orthorhombic Ga2MgTe4 (space group Fmm2) by HSE06 → energy at which optical absorption first reaches 10 per micrometre 2.454 eV, spectral reflectance at 589 nm 27.09 %, n(589 nm) 3.152, k at 589 nm 0.236, n(193 nm) 2.157, k at 193 nm 2.505
monoclinic CrCuSrS3 (space group P2_1/m), collinear uudd ordering by LDA (VWN)+U → largest atomic spin magnetic moment 2.890 μ_B, relative energy (ferromagnetic start = 0) 43.71 meV per Cr atom
hexagonal Sc2TlRbS4 (space group P-6m2) by TM → hole effective mass m_h* harmonically averaged over directions 0.757 mₑ
triclinic HgLi2SiSSe3 (space group P1), 67% unlike-species pairs, P1 ordering by HSE06 → theoretical band-gap energy 3.01 eV